Calculated properties

Crystal; Symmetry; System; Functional; Remark; Result
Ta3W2Al5; P4/mmm; -; revTPSS; -; density of states within about 0.2 eV of the Fermi energy 0.560 states/eV per atom
AlMgNi₆C₂; P4/mmm; pressurized to 15 GPa; DFT (r2SCAN); -; density of states within about 0.2 eV of the Fermi energy 0.483 states/eV per atom
NiRu₃Si₄; Pm; under biaxial strain of -1.2% in the (100) plane; r2SCAN+rVV10; -; density of states within about 0.2 eV of the Fermi energy 0.378 states/eV per atom
MoNbS₃Se; P3m1; -; DFT (r2SCAN); -; density of states within about 0.2 eV of the Fermi energy 0.443 states/eV per atom
ordered Hf₀.₅Zr₀.₅; Cmmm; pressurized to 3 GPa; DFT (PBE); -; "density of states within about 0.2 eV of the Fermi energy 1.578 states/eV per atom; average Fermi velocity 3.633 10⁵ m/s"
MoHfSi; F4̄3m; -; DFT (PBEsol); -; "density of states within about 0.2 eV of the Fermi energy 0.803 states/eV per atom; average Fermi velocity 2.392 10⁵ m/s"
SnGeC₃; Cm; -; DFT (LDA); -; density of states within about 0.2 eV of the Fermi energy 0.057 states/eV per atom
Na2MnCoAs2; P-4m2; -1.6% biaxial strain in the (110) plane; DFT (PBEsol); doubtful; "density of states within about 0.2 eV of the Fermi energy 0.665 states/eV per atom; DOS spin polarization near E_F -12.50 %; maximum site-projected spin moment 2.227 μB; energy relative to the unstrained structure 3.277 meV/atom; average in-plane stress (tensile positive) -1.866 GPa"